DFT results

Task: estimate the PBEsol0 result for monoclinic AgInSSe (Cc) (keeping the AgGaSSe lattice).
Answer: calculated E_g 2.12 eV

Q: What does PBE+D3(BJ) give for TiPt2Se6 (P-3m1) (-1.2% uniaxial strain along [1-100])?
A: The density of states N(E) averaged over approximately E_F ± 0.2 eV is 0.274 states/eV per atom, the ΔE vs. the undeformed cell is 1.069 meV/atom and the σ (uniaxial, tension positive) is -1.386 GPa.

Q: What does r2SCAN give for Na4BaCS (P-6m2)?
A: The density of states N(E) averaged over approximately E_F ± 0.2 eV is 0.271 states/eV per atom.

Q: What does PW91 give for Mg3ZnO4 (Pm-3m) (remark: doubtful: it includes the strain energy of another functional's geometry)?
A: The ΔH_f is -2.47 eV/atom.

Q: What does revPBE give for orthorhombic AlGa2P2As (Imm2)?
A: The hole eff. mass (directional harmonic avg.) is 0.200 m₀.

Q: What does PET-MAD-S 1.6 (machine-learned potential) give for GeTiO4 (P63mc)?
A: The mean atomic volume is 22.5 A^3/atom.

Q: What does BLYP give for tetragonal ordered Ba0.5Ca0.5TiO3 (P4/mmm)?
A: The calculated E_g (direct) is 1.970 eV.

Q: What does r2SCAN give for trigonal HfTi2CN2 (P-3m1)?
A: The ΔH_f is -1.70 eV/atom.

Q: What does HSE06 give for rhombohedral ordered Sn0.5Ge0.25Si0.25 (R3m)?
A: The calculated E_g (direct) is 0.236 eV.

Q: What does r2SCAN give for cubic KSrNbPO6 (F-43m)?
A: The ΔH_f is -2.50 eV/atom.

Task: estimate the PBE result for tetragonal ordered Hf0.5Zr1.5Au3In3 (I-42m) (-1.6% (001) biaxial strain) (remark: doubtful).
Answer: ΔE vs. the undeformed cell 5.040 meV/atom

Q: What does GW (G0W0 from PBE) give for MoAsF (R3m)?
A: The calculated E_g is 1.55 eV.